DFT results

WSSe, 2D sheet, +0.75% biaxial strain in its plane; GFN1-xTB (tight binding); lowest ω_opt(Γ) (< 0 if imaginary) 211.0 1/cm
Y2CrNiO6 [P21/c, No. 14]; PBE+U; average volume per atom 11.2 Å^3/atom
GaBAsSb [R3m]; SevenNet-l3i5 (machine-learned potential); polycrystalline shear modulus in the Voigt-Reuss-Hill approximation 28.88 GPa; E_Hill 75.91 GPa; single-crystal elastic constant C11 107.1 GPa; single-crystal elastic constant C12 42.61 GPa; single-crystal elastic constant C13 46.66 GPa; single-crystal elastic constant C33 130.5 GPa
HfW2TiSi4 [Pm, No. 6], +0.5% biaxial strain in the (001) plane; PBEsol; maximum first-shell Ti–neighbour separation r_max 2.707 Å; strain component in the direction normal to (001) -0.462 %
Cd4Se3Te [P3m1]; SevenNet-0+D3(BJ) (machine-learned potential); average volume per atom 30.1 Å^3/atom
Ru2PtNi [C2/m]; MACE-MPA-0 (machine-learned potential) (remark: without LO-TO splitting); ω_max(Γ) 175 1/cm
VS2 (vanadium disulfide) [Pa-3, No. 205], +2% biaxial strain in the (001) plane; PBEsol (remark: doubtful); N(E) within ~0.4 eV of EF 0.926 states/eV per atom; spin polarization around the Fermi energy 53.15 %
zinc blende cuprous chloride [F-43m, No. 216]; B3LYP; calculated band gap 2.83 eV; vs lab value: band gap = 3.5 eV (direct, approximate)
ZrGe4SiN8 [R3m]; HSE06@PBE; calculated lowest direct band-gap energy E_dir 3.053 eV
LiIn5Te8 [C2, No. 5]; PBEsol; hole effective mass mh* harmonically averaged over directions 0.233 m_0
GeInSb3Te7 [P3m1, No. 156]; PBEsol (remark: doubtful: it includes the strain energy of another functional's geometry); E_form -0.16 eV per atom
MnZnAsF [P3m1, No. 156], at 6 GPa; PBE; net spin moment 1.15 μ_B/atom